Q: What does DD-RSH-CAM give for N on Te's site in BiSbTe3 [P2/m] (an ordered alloy, on the 2n site with 1 Sb + 2 Bi neighbours at a mean 3.04 Å)?
A: The distance from the N atom to its nearest neighbour, Sb (charge -1) is 2.05 Å and the displacement of the N atom from the lattice site (charge -1) is 0.99 Å.